zirconium nitride fluoride(001) (space group P4/nmm) by r²SCAN+rVV10 → ionisation potential from a semi-local functional 8.07 eV, E_vac − E_CBM (semilocal DFT) 6.02 eV
UO3 (space group Pm-3m), (100) surface by r²SCAN+rVV10 → ionisation potential from a semi-local functional 7.18 eV, E_vac − E_CBM (semilocal DFT) 5.34 eV
PbLaBiO6 (space group P312), (11-22) surface by r²SCAN+rVV10 → ionisation potential from a semi-local functional 6.89 eV, E_vac − E_CBM (semilocal DFT) 4.76 eV
HgGa2SeS3 (space group P1), (112) surface by r²SCAN+rVV10 → ionisation potential from a semi-local functional 6.63 eV, E_vac − E_CBM (semilocal DFT) 4.71 eV
CdTh(AsO4)2 (space group I-4m2), (100) surface by r²SCAN+rVV10 → ionisation potential from a semi-local functional 8.08 eV, E_vac − E_CBM (semilocal DFT) 4.14 eV
TlCuWS4(110) (space group I-4) by r²SCAN+rVV10 → ionisation potential from a semi-local functional 5.23 eV, E_vac − E_CBM (semilocal DFT) 3.74 eV
RbKCuP(100) (space group Pbcm) by r²SCAN+rVV10 → ionisation potential from a semi-local functional 1.29 eV, E_vac − E_CBM (semilocal DFT) -0.05 eV
PbSnI4(010) (space group C2/m), atoms: as cut by r²SCAN+rVV10 → ionisation potential from a semi-local functional 5.71 eV, E_vac − E_CBM (semilocal DFT) 3.49 eV